r²SCAN run on Nd7ThRu8O24 (Pm), neutral O-site vacancy, oxygen-rich environment finished: ΔEf = 4.27 eV
r2SCAN+rVV10 run on cubic K2Sn2O3 finished: shear elastic modulus = 21 GPa, tensile modulus = 50 GPa
r²SCAN run on Dy2NiSi6 (Cmce) finished: shear elastic modulus = 89 GPa, tensile modulus = 213 GPa
the study of a defect in HSE06 (with r2SCAN's lattice and size correction) run on MgScReN4 (Cmcm), Ga on Mg's site finished: min(ET − EV, EC − ET) for the deepest defect level in HSE06 = 0.33 eV, HSE06 gallium donor ionization energy = 0.33 eV
r²SCAN run on KB21H18 (P6_3/m) finished: density ρ = 1.23 g cm⁻³, formation energy with respect to competing phases = -4 meV atom⁻¹, cohesive energy = 4.52 eV per atom
r2SCAN+rVV10 run on β-GaS (P63/mmc) finished: shear elastic modulus = 22 GPa, tensile modulus = 55 GPa
r²SCAN run on CaCu5 (P6/mmm) finished: incompressibility = 104 GPa
G0W0 with the Bethe-Salpeter equation (from r2SCAN) run on AlSi2B4O5N4(OH) (P-1) finished: G0W0-BSE energy of the first direct exciton = 5.79 eV, calculated excitonic binding energy entering the optical bandgap = 1.23 eV
r²SCAN run on Cd2InGaGe2N6 (P2_1) finished: average volume per atom = 13.2 A^3/atom
r²SCAN run on Fe6AlGe (Pmmn) finished: calculated band gap = 0.00 eV
r²SCAN run on Sr2HfGeO6 (I4/m) finished: static dielectric constant = 23.4
r²SCAN run on Ta6Nb2PbSnB8 (Imm2) finished: density ρ = 11.86 g cm⁻³, formation energy with respect to competing phases = 82 meV atom⁻¹, cohesive energy = 7.15 eV per atom, DOS(EF) = 0.25 per eV per atom
r²SCAN run on Sc2BiO (P4/nmm), (001) surface finished: surface energy γ = 0.53 J m-2
r2SCAN+rVV10 run on BaSr2Ge4Se (I4/mcm), neutral Se-site vacancy finished: net magnetic moment of the vacancy supercell relative to the pristine supercell = 0.00 Bohr magnetons
r²SCAN run on SrNi2P4 (I4/mmm) finished: ΔEf = -0.73 eV per atom
r²SCAN run on BiSbO3 (Imma) finished: net magnetic moment μ = 0.00 μ_B/atom
r²SCAN run on Nd3Sc2Ga3O12 garnet (remark: 4f moments left out) finished: net magnetic moment μ = 0.00 μ_B/atom
r²SCAN run on MgZr3N4 (Pm-3m) finished: incompressibility = 245 GPa
r²SCAN run on Ni2HfGa (P6_3/mmc) finished: ΔEf = -0.62 eV per atom
a learned potential (on structures that it relaxed and DFT didn't) run on Zn2Ge3O8 (P4332), ion: Cu, by: interstitial, directions: 1 finished: ML-potential diffusion barrier for interstitial copper along the most favourable path = 2.56 eV
r2SCAN+rVV10 run on Ti14V8SiCH3Se42 (P3) (remark: the magnetic order is undecided) finished: maximum on-site magnetic moment = 1.95 Bohr magnetons, saturation magnetic polarisation Js = 0.10 T, magnitude of the spin polarization at the Fermi level = 24 %, energetic preference for ferromagnetism over the lowest-lying alternative ordering = 0.0 meV per magnetic atom
r²SCAN run on (11-2)-oriented Ag2BiBrF4 surface (C2/m) finished: surface energy γ = 0.39 J m-2
r2SCAN+rVV10 run on Sn2Ta2O7 (Fd-3m) finished: density ρ = 7.93 g cm⁻³, formation energy with respect to competing phases = 136 meV atom⁻¹, cohesive energy = 6.37 eV per atom; vs experiment: density 8.33 g/cm³ (sukulaite, synthetic)
r²SCAN run on Sc3As2 (Pnma) finished: shear elastic modulus = 56 GPa, tensile modulus = 139 GPa
r2SCAN+rVV10 run on (CO2)(TeF6) (Cmmm) finished: net magnetic moment μ = 0.00 μ_B/atom
RPBE run on (001)-oriented La2PbBi surface (I4_1/amd) finished: ΔE_N (RPBE) = -0.82 eV
a fit to the RPA's screening (on r2SCAN's bands) run on Ac4O5S (P-3m1) finished: inverse screening radius = 1.38 Å⁻¹
r²SCAN run on TaPtAl (Imma), neutral Al-site vacancy finished: net magnetic moment of the vacancy supercell relative to the pristine supercell = 0.73 Bohr magnetons
RPBE run on CaNdTl2 (P4/mmm), (100) surface finished: ΔE_N (RPBE) = -0.79 eV
r²SCAN run on Co2Ge3Te (P2_1/c) finished: incompressibility = 98 GPa
HSE run on BiAlO3 (Pcca) finished: calculated smallest direct band-gap energy Eg,dir = 3.54 eV
rev-vdW-DF2 run on Pt2Br3F5 (P2_1) finished: density ρ = 6.47 g cm⁻³, formation energy with respect to competing phases = 26 meV atom⁻¹